First-principles data

With HSEsol, we obtain for silicon incorporated on the vanadium sublattice (Si_V) in A15 V3Pd (substitution level 1/24) a near-Fermi-level density of states (DOS, window half-width ≈ 0.4 eV) of 0.782 states/eV per atom.
With r2SCAN, we obtain for orthorhombic CaZnIn in Pnma a near-Fermi-level density of states (DOS, window half-width ≈ 0.4 eV) of 0.383 states/eV per atom.
Calculations on orthorhombic Mo2RhCo in Pmmm with r2SCAN yield a near-Fermi-level density of states (DOS, window half-width ≈ 0.4 eV) of 0.681 states/eV per atom, a G_VRH of 131.4 GPa, a Young's modulus E in the Hill approximation of 341.2 GPa, a VRH Poisson's ratio of 0.298, a longitudinal wave speed cL in a polycrystal of 6.514 km s⁻¹ and a polycrystalline shear wave velocity of 3.493 km s⁻¹.
With rev-vdW-DF2, we obtain for orthorhombic Ta2Co3 in Fdd2 a near-Fermi-level density of states (DOS, window half-width ≈ 0.4 eV) of 0.896 states/eV per atom.
With LDA, we obtain for Ga substituting for Pt (site 3 of 3) in Pt5Au in P4/mmm (1 in 20) a near-Fermi-level density of states (DOS, window half-width ≈ 0.4 eV) of 1.180 states/eV per atom.
Calculations on a neutral Pd-on-Ag antisite (next to 2 Ag, 8 Pd and 2 Sn) in Pd6Ag5Sn in P2/m (24-atom cell) with PBEsol yield a near-Fermi-level density of states (DOS, window half-width ≈ 0.4 eV) of 0.439 states/eV per atom.
Calculations on a neutral magnesium-on-platinum antisite defect (Mg_Pt) (next to 4 Mg and 8 Pt) in orthorhombic MgPt3 in Cmmm (32-atom simulation cell) with HSE06 yield a near-Fermi-level density of states (DOS, window half-width ≈ 0.4 eV) of 0.455 states/eV per atom.
Calculations on tin incorporated on the iron sublattice (Sn_Fe) in orthorhombic FeAl6 in Cmcm (with 25% tin) with r2SCAN yield a near-Fermi-level density of states (DOS, window half-width ≈ 0.4 eV) of 0.405 states/eV per atom.
With r2SCAN, we obtain for a neutral In-on-Ag antisite in Au3Ag2In in P-6m2 (24-atom cell) a near-Fermi-level density of states (DOS, window half-width ≈ 0.4 eV) of 0.271 states/eV per atom.
Calculations on orthorhombic TiNbW4N6 in Pmm2 with r2SCAN+SOC yield a near-Fermi-level density of states (DOS, window half-width ≈ 0.4 eV) of 0.391 states/eV per atom.
Calculations on tungsten incorporated on the niobium sublattice (W_Nb) in tetragonal MgNb2Ir2 in P4/mbm (substitution level 1/12) with vdW-DF3-opt2 yield a near-Fermi-level density of states (DOS, window half-width ≈ 0.4 eV) of 0.636 states/eV per atom.
Calculations on Pt substituting for Fe in fcc Fe in Fm-3m (1 in 27) with PBEsol (remark: doubtful) yield a near-Fermi-level density of states (DOS, window half-width ≈ 0.4 eV) of 1.445 states/eV per atom, a spin polarisation near the Fermi level of -1.67 %, a total spin moment ms of the cell of 5.348 Bohr magnetons and a maximum spin magnetic moment on a single atom of 1.417 Bohr magnetons.
Calculations on Nb4MoSi3 in C2/c with PBEsol yield a near-Fermi-level density of states (DOS, window half-width ≈ 0.4 eV) of 0.583 states/eV per atom.
With r2SCAN, we obtain for the neutral nickel vacancy (V_Ni) (site 4 of 4) in tetragonal Ni9In2Sb in P4/mmm (48-atom simulation cell) a near-Fermi-level density of states (DOS, window half-width ≈ 0.4 eV) of 0.722 states/eV per atom, a spin polarisation near the Fermi level of -31.41 %, a total spin moment ms of the cell of 5.858 Bohr magnetons and a maximum spin magnetic moment on a single atom of 0.415 Bohr magnetons.
Calculations on a neutral Zn vacancy in BaCaZn2Ge2 in P-3m1 (24-atom cell) with LDA yield a near-Fermi-level density of states (DOS, window half-width ≈ 0.4 eV) of 0.337 states/eV per atom.
With r2SCAN, we obtain for Hf6Zr2Mn in P-62m a near-Fermi-level density of states (DOS, window half-width ≈ 0.4 eV) of 1.075 states/eV per atom.